Within r2SCAN+D3(BJ), a Ga-on-Al substitution (GaAl) (site 4 of 4) in trigonal intermetallic WMoCuAl9 (#149) (1 in 27) is found to have a density of states within about 0.4 eV of the Fermi energy of 0.448 states/eV per atom.

Neutral Nb on the Cu site (NbCu) in cubic intermetallic NbIrCu4 (#216) (24-atom cell) was studied in PBEsol, where its density of states within about 0.4 eV of the Fermi energy equals 0.503 states/eV per atom.

Within rev-vdW-DF2, Te substituting for S (next to 3 Co and 1 S) in Co3CuS8 (R-3) (1 in 16) is found to have a density of states within about 0.4 eV of the Fermi energy of 0.576 states/eV per atom.

A free-standing 2D crystal of Zr2TaS6 (zirconium tantalum sulfide) was studied in PBEsol (remark: doubtful), where its density of states within about 0.4 eV of the Fermi energy equals 0.377 states/eV per atom.

A Nb-on-Ta substitution (NbTa) in tetragonal intermetallic Hf3TaMn4 (#123) (1 in 4) was studied in PBEsol (remark: doubtful: two programs disagree under PBEsol), where its density of states within about 0.4 eV of the Fermi energy equals 1.102 states/eV per atom, its M_tot per cell equals 4.975 Bohr magnetons and its highest spin magnetic moment among all atomic sites equals 0.676 Bohr magnetons.

A neutral Ti vacancy (VTi) (site 1 of 2) in monoclinic Ti3Ta3Si4 (titanium tantalum silicide) (#5) (30-atom cell) was studied in PBEsol (remark: doubtful: it relaxed to a cell whose proportions differ from the given one's by over 8%), where its density of states within about 0.4 eV of the Fermi energy equals 0.479 states/eV per atom.

A neutral C vacancy (VC) (site 1 of 2) in hexagonal Ti6TaSiC4 (#187) (48-atom cell) was studied in PBEsol, where its density of states within about 0.4 eV of the Fermi energy equals 0.496 states/eV per atom.

Within BLYP, a Mo-on-Al substitution (MoAl) in B8 AlP (1 in 24) is found to have a density of states within about 0.4 eV of the Fermi energy of 0.203 states/eV per atom, an electron spin polarization in an energy window around E_F of 15.98 %, a M_tot per cell of 2.413 Bohr magnetons and a highest spin magnetic moment among all atomic sites of 1.595 Bohr magnetons.

Within HSE06, Ti2NbZn (I4/mmm) is found to have a density of states within about 0.4 eV of the Fermi energy of 0.724 states/eV per atom.

Within BEEF-vdW, W substituting for V in V2Pd9Al (P4/mmm) (1 in 8) is found to have a density of states within about 0.4 eV of the Fermi energy of 0.771 states/eV per atom, an electron spin polarization in an energy window around E_F of 55.94 %, a M_tot per cell of 7.822 Bohr magnetons and a highest spin magnetic moment among all atomic sites of 1.349 Bohr magnetons.

monoclinic intermetallic LaFeCuAl5 (#5) was studied in WC, where its density of states within about 0.4 eV of the Fermi energy equals 0.530 states/eV per atom.

A Zn-on-Cu substitution (ZnCu) (site 1 of 2) in tetragonal Ti2IrNiCu2Al2 (#115) (1 in 8) was studied in GAM, where its density of states within about 0.4 eV of the Fermi energy equals 0.557 states/eV per atom.

hexagonal YAuSi (yttrium gold silicide) (#186) was studied in HSE06, where its density of states within about 0.4 eV of the Fermi energy equals 0.350 states/eV per atom.

Within r2SCAN+D3(BJ)+SOC, a neutral S self-interstitial (S_{i}) in trigonal Sn4S5Te3 (#156) (36-atom cell) is found to have a density of states within about 0.4 eV of the Fermi energy of 0.213 states/eV per atom.

Within HSE06, a neutral Zr vacancy (VZr) (site 2 of 3) in trigonal HfZr3Sb2As2 (#156) (32-atom cell) is found to have a density of states within about 0.4 eV of the Fermi energy of 0.369 states/eV per atom.

Within HSE03, tetragonal intermetallic Pt4GaSn (#123) is found to have a density of states within about 0.4 eV of the Fermi energy of 0.291 states/eV per atom.

tetragonal intermetallic Ti3Pd5 (#123) was studied in HSE06, where its density of states within about 0.4 eV of the Fermi energy equals 0.479 states/eV per atom.

Within PBEsol, cubic intermetallic V3W5 (#229) is found to have a density of states within about 0.4 eV of the Fermi energy of 0.636 states/eV per atom.

Within r2SCAN, In substituting for Ge in Mn2PtGe (P4/mmm) (1 in 8) is found to have a density of states within about 0.4 eV of the Fermi energy of 0.519 states/eV per atom, an electron spin polarization in an energy window around E_F of -2.69 %, a M_tot per cell of 63.39 Bohr magnetons and a highest spin magnetic moment among all atomic sites of 3.998 Bohr magnetons.

Within PBEsol, tetragonal intermetallic La2Pt3Zn4In (#115) is found to have a density of states within about 0.4 eV of the Fermi energy of 0.544 states/eV per atom.

Within HSE06, orthorhombic intermetallic NbMo3 (#71) is found to have a density of states within about 0.4 eV of the Fermi energy of 0.399 states/eV per atom.

Within N12, trigonal intermetallic Y2PtPd3In2 (#156) is found to have a density of states within about 0.4 eV of the Fermi energy of 0.558 states/eV per atom.

tetragonal Zr4Co3NiGe4 (zirconium cobalt nickel germanide) (#121) was studied in r2SCAN, where its density of states within about 0.4 eV of the Fermi energy equals 0.516 states/eV per atom, its electron spin polarization in an energy window around E_F equals -9.90 % and its highest spin magnetic moment among all atomic sites equals 1.087 Bohr magnetons.

Neutral Ga on the Sn site (GaSn) in hexagonal intermetallic Ba5Ga2Al3Sn (#187) (44-atom cell) was studied in v2-sregTM (remark: doubtful), where its density of states within about 0.4 eV of the Fermi energy equals 0.489 states/eV per atom.

1T-VS2 was studied in optB88-vdW, where its density of states within about 0.4 eV of the Fermi energy equals 0.648 states/eV per atom, its electron spin polarization in an energy window around E_F equals 12.07 % and its highest spin magnetic moment among all atomic sites equals 0.588 Bohr magnetons.

Within r2SCAN+rVV10, Ag substituting for In in CoPdAu2In (P3m1) (1 in 6) is found to have a density of states within about 0.4 eV of the Fermi energy of 0.447 states/eV per atom, a M_tot per cell of 0.012 Bohr magnetons and a highest spin magnetic moment among all atomic sites of 2.139 Bohr magnetons.

Neutral Sr on the Al site (SrAl) (site 1 of 3) in tetragonal intermetallic Sr2Zn3InAl4 (#115) (30-atom cell) was studied in r2SCAN, where its density of states within about 0.4 eV of the Fermi energy equals 0.342 states/eV per atom.

Within r2SCAN, ZnGeSe (P3m1) is found to have a density of states within about 0.4 eV of the Fermi energy of 0.333 states/eV per atom.

cubic Sc6MgZnO2 (scandium magnesium zinc oxide) (#225) was studied in MS0, where its density of states within about 0.4 eV of the Fermi energy equals 0.516 states/eV per atom and its E_mix (ref. Sc3ZnO and Sc3MgO, both Pm-3m) equals 12.03 meV/atom.

Neutral H at an interstitial site (H_{i}) in tetragonal intermetallic CaTaPd6 (#123) (32-atom cell) was studied in PBEsol (remark: doubtful), where its density of states within about 0.4 eV of the Fermi energy equals 0.234 states/eV per atom.

Within r2SCAN, a Cd-on-Ag substitution (CdAg) (site 1 of 3) in rhombohedral intermetallic Pt3Ag5 (#166) (1 in 20) is found to have a density of states within about 0.4 eV of the Fermi energy of 0.376 states/eV per atom.

Sn2SSe2Te (Imm2) was studied in r2SCAN+SOC, where its density of states within about 0.4 eV of the Fermi energy equals 0.151 states/eV per atom.